Calculated properties

When a Cl atom (in ClH2Si; bonded to Si) of reacted SiH2Cl2 (split into ClH2Si (on O) and Cl (on Ga)) on amorphous InGaZnO4 with 6.9 OH groups/nm² (0.86 nm⁻² coverage) is calculated with r2SCAN ΔSCF on r2SCAN+rVV10 geometries (remark: not checked against measurements; one small patch, and a learned potential made the glass; the surface is metastable, as it has a lower form; other products may be lower), the core-level Cl 2p3/2 binding-energy shift (relative to Cl bonded to Si in gaseous SiH2Cl2) is -1.87 eV, the initial-state part of the Cl 2p3/2 shift (relative to Cl bonded to Si in gaseous SiH2Cl2) is -0.66 eV and the final-state (screening) part of the Cl 2p3/2 shift (relative to Cl bonded to Si in gaseous SiH2Cl2) is -1.21 eV. We ran r2SCAN ΔSCF on r2SCAN+rVV10 geometries on a Cl atom (in Cl3Hf; bonded to Hf; Cl-Hf 2.34 Å; one of 2 alike) of the adsorbed product of the step HfCl4 → HfCl3* + Cl* on clean (110)-oriented InP surface (0.68 nm⁻² coverage) (remark: not checked against measurements; the product may have lower forms) and found that its core-level Cl 2p3/2 binding-energy shift (relative to Cl bonded to Hf in gaseous HfCl4) is -1.27 eV, its initial-state part of the Cl 2p3/2 shift (relative to Cl bonded to Hf in gaseous HfCl4) is 0.53 eV and its final-state (screening) part of the Cl 2p3/2 shift (relative to Cl bonded to Hf in gaseous HfCl4) is -1.80 eV. We ran r2SCAN ΔSCF on r2SCAN+rVV10 geometries on a Cl atom (in Cl4Si2; bonded to Si; one of 4 alike) of reacted Si2Cl6 (split into Cl4Si2 (on O) and 2 × Cl (on Mo)) on Mo(110), with half a layer of O in threefold hollows (2×1) (coverage 0.89 per nm²) (remark: not checked against measurements; other products may be lower) and found that its core-level Cl 2p3/2 binding-energy shift (relative to Cl bonded to Si in gaseous Si2Cl6, after adding the adsorbate-free surface's work function) is -1.33 eV, its initial-state part of the Cl 2p3/2 shift (relative to Cl bonded to Si in gaseous Si2Cl6, after adding the adsorbate-free surface's work function) is 0.43 eV and its final-state (screening) part of the Cl 2p3/2 shift (relative to Cl bonded to Si in gaseous Si2Cl6, after adding the adsorbate-free surface's work function) is -1.76 eV. When a Cl atom (bonded to Si of the surface) of reacted HCl (split into Cl (on Si) and H (on N)) on pristine (0001) facet of β-phase Si3N4 (0.67 nm⁻² coverage) is calculated with PBEsol ΔSCF on r2SCAN+rVV10 geometries (remark: not checked against measurements; the surface is metastable, as it has a lower form; other products may be lower), the core-level Cl 2p3/2 binding-energy shift (relative to Cl bonded to H in gaseous HCl) is -2.43 eV. We ran r2SCAN ΔSCF on r2SCAN+rVV10 geometries on a Cl atom (bonded to 3 Cu of the surface; one of 2 alike) of reacted SO2Cl2 (split into O2S (on Cu) and 2 × Cl (on Cu)) on clean Cu(111) (1.14 nm⁻² coverage) (remark: not checked against measurements; other products may be lower) and found that its core-level Cl 2p3/2 binding-energy shift (relative to Cl bonded to S in gaseous SO2Cl2, after adding the adsorbate-free surface's work function) is -4.14 eV, its initial-state part of the Cl 2p3/2 shift (relative to Cl bonded to S in gaseous SO2Cl2, after adding the adsorbate-free surface's work function) is -1.13 eV and its final-state (screening) part of the Cl 2p3/2 shift (relative to Cl bonded to S in gaseous SO2Cl2, after adding the adsorbate-free surface's work function) is -3.01 eV. When a Cl atom (bonded to 3 Co of the surface; one of 2 alike) of the adsorbed product of the step MoO2Cl* → MoO2* + Cl* (earlier: MoO2Cl2 dissociates at its bond to Cl) on bare Co(0001) (coverage 1.19 per nm²) is calculated with r2SCAN ΔSCF on r2SCAN+rVV10 geometries (remark: not checked against measurements; the product may have lower forms), the core-level Cl 2p3/2 binding-energy shift (relative to Cl bonded to Mo in gaseous MoO2Cl2, after adding the adsorbate-free surface's work function) is -2.93 eV, the initial-state part of the Cl 2p3/2 shift (relative to Cl bonded to Mo in gaseous MoO2Cl2, after adding the adsorbate-free surface's work function) is -0.08 eV and the final-state (screening) part of the Cl 2p3/2 shift (relative to Cl bonded to Mo in gaseous MoO2Cl2, after adding the adsorbate-free surface's work function) is -2.85 eV. When a Cl atom (bonded to Al of the surface) of the adsorbed product of the step HfCl4 → HfCl3* + Cl* on clean Al(111) (0.91 nm⁻² coverage) is calculated with RPBE ΔSCF on r2SCAN+rVV10 geometries (remark: not checked against measurements; the product may have lower forms), the core-level Cl 2p3/2 binding-energy shift (relative to Cl bonded to Hf in gaseous HfCl4, after adding the adsorbate-free surface's work function) is -4.03 eV. We ran HSE06 ΔSCF on r2SCAN+rVV10 geometries on a Cl atom (bonded to Ta, and to Al of the surface; one of 3 alike) of intact adsorbed TaCl5 on bare α-Al2O3(0001) (coverage 0.73 per nm²) (remark: not checked against measurements) and found that its core-level Cl 2p3/2 binding-energy shift (relative to Cl bonded to Ta in gaseous TaCl5, 2.32 Å from its heavy neighbour) is -0.79 eV.